Crystal & Case & Method & Remark & Total electron-impact ionization cross section at 12 eV [Å²] & Total electron-impact ionization cross section at 15 eV [Å²] & Total electron-impact ionization cross section at 20 eV [Å²] & Total electron-impact ionization cross section at 30 eV [Å²] & Total electron-impact ionization cross section at 50 eV [Å²] & Total electron-impact ionization cross section at 70 eV [Å²] \\
\hline
gaseous AlH2(SiH3) & name: dihydrido(silyl)aluminium & binary-encounter-Bethe (BEB) theory on G0W0 levels//ωB97X-D3(BJ) & not checked against measurements & 0.488 & 2.07 & 4.70 & 7.72 & 9.21 & 9.02 \\
gaseous IrO2(OH) & name: hydroxodioxoiridium & binary-encounter-Bethe (BEB) theory on G0W0 levels//ωB97X-D3(BJ) & not checked against measurements & 0.163 & 0.947 & 2.95 & 6.04 & 8.96 & 9.91 \\